Simulation summary

Crystal & Case & Method & Remark & Result \\
\hline
the reaction N2H4* → NH2NH* + H* on Ir(111) precovered with 1.9 (MeCp) per nm² & 1.61 nm² cell & harmonic transition-state theory on r²SCAN+rVV10//rev-vdW-DF2 & the same calculation in rev-vdW-DF2 missed its lab check on clean surfaces' barriers; any barrier to entering the layer is left out & log10 of the reaction probability per collision from the gas (300 °C, if the layer doesn't block it) 0.0 \\
reaction Ru(cod)(CO)3* → Ru(cyclo[CCH2CH2CHCHCH2CH2CH])(CO)3* + H* on Ru(0001) & cod: 1,5-cyclooctadiene & harmonic transition-state theory on r²SCAN+rVV10//rev-vdW-DF2 & the same calculation in rev-vdW-DF2 missed its lab check on barriers & log10 of the reaction probability per collision from the gas (300 °C) 0.0 \\
reaction Al(C2H5)2(Cp)* → Al(C2H5)(Cp)* + C2H5* on Al-terminated θ-CuAl2(001) & - & harmonic transition-state theory on RPBE//rev-vdW-DF2 & - & log10 of the reaction probability per collision from the gas (300 °C) -13.3 \\
the reaction Rh(acac)(cod)* → Rh(CH3C(O)CHC(CH2)O)(cod)* + H* on Rh(111) precovered with 1.3 acac per nm² & 1.57 nm² cell, acac: acetylacetonate, cod: 1,5-cyclooctadiene & harmonic transition-state theory on rev-vdW-DF2 & this method missed its lab check on clean surfaces' barriers; any barrier to entering the layer is left out; may be too fast, as any rise to the separated fragments isn't counted & log10 of the reaction probability per collision from the gas (300 °C, if the layer doesn't block it) 0.0 \\
the reaction MoO2Cl2* → MoOCl2* + O* on Mo(110) precovered with 5.3 H per nm² & 1.12 nm² cell & harmonic transition-state theory on optB88-vdW//rev-vdW-DF2 & the same calculation in rev-vdW-DF2 missed its lab check on clean surfaces' barriers; may be too fast, as any rise to the separated fragments isn't counted & log10 of the reaction probability per collision from the gas (300 °C, if the layer doesn't block it) 0.0 \\
MoO2Cl2(ads) → MoO2Cl(ads) + Cl(ads) on MoSi2(112) (tetragonal, Si termination, O precoverage 7.3 nm⁻²) & 1.24 nm² surface supercell & harmonic transition-state theory on rev-vdW-DF2 & this method missed its lab check on clean surfaces' barriers; the layer has a lower arrangement that the search missed; the surface itself rearranges; may include a further rebuilding of the surface; may be too fast, as any rise to the separated fragments isn't counted & log10 of the reaction probability per collision from the gas (300 °C, if the layer doesn't block it) 0.0 \\
the reaction CH4* → CH3* + H* on Hf/N-terminated HfN(100) & - & harmonic transition-state theory on rev-vdW-DF2 & this method missed its lab check on barriers & log10 of the reaction probability per collision from the gas (300 °C) -10.7 \\
dissociation of adsorbed SiI2 into adsorbed SiI and I on the Si-terminated (111) surface of C54-phase TiSi2 with 17.6 preadsorbed Si atoms per nm² & 1.36 nm² surface supercell & harmonic transition-state theory on rev-vdW-DF2 & this method missed its lab check on clean surfaces' barriers; the layer has a lower arrangement that the search missed; the surface itself rearranges; the layer rearranges into a lower form than its reference; the search may have missed a lower arrangement of the layer & log10 of the reaction probability per collision from the gas (300 °C) 0.0 \\
the reaction Si3H8* → SiH3SiH2SiH2* + H* on Ru/Si-terminated CsCl-type RuSi(110) & - & harmonic transition-state theory on optB88-vdW//rev-vdW-DF2 & the same calculation in rev-vdW-DF2 missed its lab check on barriers; the surface itself rearranges; it probably has a faster way to split & log10 of the reaction probability per collision from the gas (300 °C) 0.0 \\
reaction SiH3OC(CH3)(CHC(CH3)(O))* → SiH2OC(CH3)(CHC(CH3)(O))* + H* on Sc/Si-terminated ScSi(010) (axes c < a < b) & - & harmonic transition-state theory on rev-vdW-DF2 & this method missed its lab check on barriers; it probably has a faster way to split & log10 of the reaction probability per collision from the gas (300 °C) 0.0 \\
Al(Me-amd)I2* → AlI2* + Me-amd* on Al/Co-terminated CoAl(110) & Me-amd: N,N'-dimethylacetamidinate & harmonic transition-state theory on RPBE//rev-vdW-DF2 & close to its periodic image, so may depend on the cell's size; only an estimate, as no saddle converged; further bonds break past the saddle & log10 of the reaction probability per collision from the gas (300 °C) -21.2 \\